Simulation summary

[HSE06+rVV10 on r2SCAN+rVV10 geometries] one V atom on free-standing monolayer 1H-MoTe2 with O in place of one Te of the upper face (remark: not checked against measurements; a trap on the path costs more to leave; from below, a trap on the path costs more to leave): crossing barrier from the upper face to the lower face, with the landed adatom as initial state = 1.82 eV, activation energy for passing through the sheet from below, starting from the landing site = 0.81 eV
[rev-vdW-DF2 on r2SCAN+rVV10 geometries] one Ca atom on free-standing pristine monolayer GaS (remark: not checked against measurements): barrier to cross the sheet from its landing position = 2.47 eV